First-principles data

r2SCAN gives AuSbO3 in C2/m (remark: without LO-TO splitting) a highest phonon wavenumber at q = 0 (without LO–TO splitting) of 702 cm⁻¹. r2SCAN predicts that orthorhombic Ni<sub>2</sub>Si (remark: without LO-TO splitting) has a highest phonon wavenumber at q = 0 (without LO–TO splitting) of 398 cm⁻¹. r2SCAN+rVV10 predicts that WTeSe in P-6m2 (remark: without LO-TO splitting) has a highest phonon wavenumber at q = 0 (without LO–TO splitting) of 297 cm⁻¹. r2SCAN predicts that Li2Nb4O11 in C2/c (remark: has imaginary modes; without LO-TO splitting) has a highest phonon wavenumber at q = 0 (without LO–TO splitting) of 863 cm⁻¹. r2SCAN gives MnCoGe in P3m1 (remark: without LO-TO splitting) a highest phonon wavenumber at q = 0 (without LO–TO splitting) of 284 cm⁻¹. r2SCAN gives YLiSiO<sub>4</sub> in #14 (remark: without LO-TO splitting) a highest phonon wavenumber at q = 0 (without LO–TO splitting) of 1003 cm⁻¹. r2SCAN gives Y<sub>2</sub>BaO<sub>4</sub> in #227 (remark: without LO-TO splitting) a highest phonon wavenumber at q = 0 (without LO–TO splitting) of 565 cm⁻¹. r2SCAN predicts that Mg<sub>4</sub>Sb<sub>2</sub>O<sub>9</sub> in #165 (remark: without LO-TO splitting) has a highest phonon wavenumber at q = 0 (without LO–TO splitting) of 737 cm⁻¹.